First-principles data

formula, system, theory, remark, "ΔEB(O 1s, initial state) with respect to the pristine-film O average [eV]", "initial-state contribution to the O 1s binding energy shift, referenced to the same atom with no defect present [eV]"
amorphous oxide of Ga and Zn in the atomic ratio 1:5, "O atom (bonded to 1 Ga and 2 Zn; 1.76 Å from the defect) at interstitial H (charge +1; as a hydroxyl; nearest metals Zn at 2.3 Å, Zn at 2.4 Å, Zn at 2.5 Å, Zn at 2.7 Å and Zn at 3.0 Å)", DFT-r2SCAN, "not checked against measurements; a learned potential made the glass; without the cell's charged background, about 0.2 eV higher per unit of positive charge; with the core hole its sign may differ", 0.23, 0.39